Computed values

[the study of adsorption in HSE06 (starting from r2SCAN's structures)] (001) ZrAgIn surface (space group #62): E_ads(H) from HSE06 = -0.23 eV, ΔE_ads(OH) at the HSE06 level = 0.01 eV, difference in adsorption energy (H minus OH) at the HSE06 level = -0.25 eV
[r2SCAN+rVV10] La5Zn3P3O5Br2 (space group #166): volume per atom = 20.2 A^3/atom